First-principles data

Sc₆Sn₂O in Fm3̄m | r2SCAN | bulk modulus K: 85 GPa
Fm-3m LaTe(100) on Fm-3m MgO(100) | r2SCAN+rVV10 | closest atomic contact across the interface: 2.95 angstrom | interface dipole barrier: 0.674 eV
BeTe (001) covered by W | r2SCAN with HSE06 band edges (remark: this method failed a lab check: a barrier's change between two contacts on one III–V crystal; this method failed a lab check: a barrier's change between two nitrides or other such compounds on Si or Ge) | Φ_Bn: 2.29 eV | Φ_Bp: 0.122 eV
hexagonal WN (0001) on monoclinic NbAs₂ (101̄) | r2SCAN+rVV10 | ideal work of separation (W_sep): 3.30 J/m^2 | closest atomic contact across the interface: 2.40 angstrom | contact potential difference Φ(WN) − Φ(NbAs₂): 0.179 eV
tetragonal Sn (100) on fcc Th (111) | r2SCAN+rVV10 | ideal work of separation (W_sep): 2.20 J/m^2 | closest atomic contact across the interface: 3.23 angstrom | contact potential difference Φ(Sn) − Φ(Th): 0.368 eV
monoclinic As₂Se₃ (010) on orthorhombic SnS (100) | r2SCAN+rVV10 | ideal work of separation (W_sep): 0.344 J/m^2 | closest atomic contact across the interface: 3.36 angstrom | interface dipole barrier: -0.0185 eV
Fm-3m PtSn2(111) on Fm-3m CdO(100) | r2SCAN+rVV10 (remark: this method failed a lab check: work of separation) | ideal work of separation (W_sep): 0.930 J/m^2
monoclinic MnPS₃ (001) on trigonal SrMg₂As₂ (0001) | r2SCAN+rVV10 | ideal work of separation (W_sep): 0.308 J/m^2 | closest atomic contact across the interface: 2.91 angstrom | interface dipole barrier: -0.0318 eV